First-principles data

A substitutional Ir atom (Ir_Si) in Si (neutral charge state, 1 unpaired electron, defect concentration 1 × 10²⁰ cm⁻³) was studied in HSE06 (partly with r2SCAN force constants) + T-matrix and Boltzmann transport (remark: the same calculation in r2SCAN missed its lab check; leaves out scattering by the defect's spin or reorientation; rough, as its electronic state depends on the k-points), where its 200 K lattice thermal conductivity equals 55.7 W/m-K, its 400 K lattice thermal conductivity equals 37.7 W/m-K and its 600 K lattice thermal conductivity equals 29.1 W/m-K. Within r2SCAN + SOC + Boltzmann transport with a constant mean free path, LaNiSn in Pnma (r2SCAN-optimized geometry with lattice parameters b < c < a) (remark: not checked against measurements) is found to have an orbital MR (B ⊥ I, Bλ = 100 T nm, three-axis average) of 3.0 %, an orbital MR (B ⊥ I, Bλ = 1000 T nm, three-axis average) of 67 %, an orbital contribution to the longitudinal magnetoresistance at Bλ = 100 T nm, averaged over x, y and z of 1.2 % and an orbital contribution to the longitudinal magnetoresistance at Bλ = 1000 T nm, averaged over x, y and z of 21 %. Within r2SCAN+rVV10, the reaction WCl5 → WCl4* + Cl* at a full inhibitor layer of acetylacetone (enol) (bound by Hacac → C5H7O2* + ½ H2; 2.7 per nm²) on clean (110) facet of W (slab cell with a surface area of 1.48 nm²) (remark: not checked against measurements) is found to have a reaction energy from the separated reactants to the adsorbed products of -0.74 eV. 1L-Ga2S3 (α-In2Se3 type) (at -2% biaxial strain, in a form with sixfold metals and the middle anion centred (AbCaB), on the polar form's lattice) was studied in DFT-LDA (remark: not checked against measurements), where its energy relative to the polar form equals 236.90 meV per 5-atom cell. substitutional C at one Se site next to a vacant Se site in the same Se plane of freestanding single-layer 2H-WSe2 was studied in HSE, where its favored charge state with the Fermi energy at the gap centre equals 0.00 e, its maximum stable defect charge q_max equals 0.00 e and its stable charge state, min. equals -1 e. Within LC-ωPBE-D3(BJ)/SMD//B3LYP-D4, the breaking of the Si-N bond by H2F3⁻(aq) in SiN_x modeled as the cluster Si(OH)3-NH2 (extra explicit waters: 3, etchant: 1 M, mechanism: associative) (remark: this method missed its lab check; the change with temperature is unreliable; ωB97M-V's Si-N barriers are far below those from measured etch rates) is found to have a log10 of the Eyring rate constant per bond (s⁻¹) at 80 °C and 1 M etchant of 8.1. Within HISS + transition-state theory with a kT/h prefactor, near-interface regular oxygen atom, a-HfO2 on a-InGaZnO4 (5.7 Å into the amorphous HfO2 from interface 1, total charge +1, reaction: O-H → H on another O, sought towards the channel's middle) (remark: one path at one site in one model; an end point may not be fully relaxed; not checked against measurements) is found to have a log10 of the forward rate constant (s⁻¹) from the ZPE-corrected barrier at 125 °C of 6.2 and a log10 of the forward rate constant (s⁻¹) from the ZPE-corrected barrier at 400 °C of 9.2. the reaction Ir(acac)(CO)2(g) + SiH2Cl2(g) → IrSi(s) + CH3C(O)CHCCH2(g) + 1/2 CO2(g) + 3/2 CO(g) + 2 HCl(g) + 1/2 H2O(g) (acac: acetylacetonate) was studied in r2SCAN+rVV10//rev-vdW-DF2 (remark: this method missed its lab check, putting depositions too far uphill), where its electronic reaction energy ΔEr equals 2.92 eV, its reaction free energy ΔG(T = 200 °C, pi = 1 bar for each gas) equals 0.22 eV, its reaction free energy ΔG(T = 300 °C, pi = 1 bar for each gas) equals -0.29 eV and its reaction free energy ΔG(T = 400 °C, pi = 1 bar for each gas) equals -0.80 eV. gaseous NBr3 (name: nitrogen tribromide) was studied in binary-encounter-Bethe (BEB) theory on Hartree-Fock orbitals with an ωB97M-V threshold (remark: not checked against measurements), where its σ_ion (total, electron impact, 10 eV) equals 0.0448 Å², its σ_ion (total, electron impact, 12 eV) equals 0.547 Å², its σ_ion (total, electron impact, 15 eV) equals 2.49 Å², its σ_ion (total, electron impact, 20 eV) equals 5.71 Å², its σ_ion (total, electron impact, 30 eV) equals 9.75 Å² and its σ_ion (total, electron impact, 50 eV) equals 12.8 Å². Within RPBE-D3//r2SCAN+rVV10, SiMe3(OMe) adsorbed on α-cristobalite SiO2(101) with 2.4 OSiMe3 and 2.4 OH per nm² (intact molecule, surface coverage 0.61 nm^-2) (remark: not checked against measurements; distant slab atoms move, so it may depend on the cell's size; one of several forms of this termination) is found to have an adsorption energy, defined as E(adsorbate/surface) − E(surface) − E(free adsorbate) of -0.55 eV. A Ga atom (bonded to 4 O; 3.33 Å from the defect) at interstitial H (charge -1; as H on metal; nearest metals Zn at 1.7 Å, In at 1.8 Å, In at 2.8 Å, Ga at 3.3 Å and Zn at 3.5 Å) in non-crystalline InGaZnO4 formed by cooling at 3 kelvin per picosecond was studied in r²SCAN (remark: such values missed their lab check; a learned potential made the glass; usually not the lowest form at this charge), where its ⁷¹Ga C_Q equals 16.9 MHz and its quadrupolar asymmetry equals 0.40. the Br⁻ + MoCl⁺ ion-pair channel of gas-phase MoClBr under electron impact was studied in PBE0-D3(BJ)//ωB97X-D3(BJ) (remark: not checked against measurements), where its 0 K thermochemical limit for the reaction equals 8.19 eV.